Simulation summary

C$_{6}$H$_{9}$N$_{3}$Se$_{2}$ in P2$_{1}$ was studied in HSE06+D3, where its calculated lowest direct bandgap equals 2.080 eV.
Within r²SCAN, C$_{6}$H$_{2}$Cl$_{2}$O$_{4}$ in P2$_{1}$/c (under biaxial strain of +2% in the (001) plane, other dimensions fixed) is found to have a conduction-band effective mass of 3.79 m₀.
Within PBEsol, Al2Zr2TeSe in P4mm (+2% biaxial strain in the (110) plane) is found to have a spectral reflectance at 589 nm of 58.34 %, an optical constant k at λ = 589 nm of 3.516, a n at 193 nm of 1.083 and an optical constant k at λ = 193 nm of 2.476.
Within HSE06, InAsS$_{3}$Se in P1 (lattice fixed to that of InPS$_{3}$Se) is found to have a mean nearest-neighbour distance of 2.240 Å and an avg. NN distance at the As site (4 neighbors) of 2.201 Å.
Within SevenNet-l3i5 (machine-learned potential), TiMo$_{5}$Al$_{2}$ in P$\bar{4}$m2 is found to have a lowest zone-center optical phonon frequency (negative if imaginary) of 121.7 cm-1.
Au2TeS in Cmc21 was studied in HSEsol, where its calculated bandgap energy equals 0.00 eV.
Nb$_{5}$Ru in P4/mmm (under biaxial strain of -1% in the (001) plane) was studied in r²SCAN, where its volume per atom equals 17.0 Å³/atom.
HfZrTiN$_{3}$ in Cm was studied in LAK, where its DOS near E$_{F}$ (about ±0.4 eV) equals 0.342 states/eV per atom.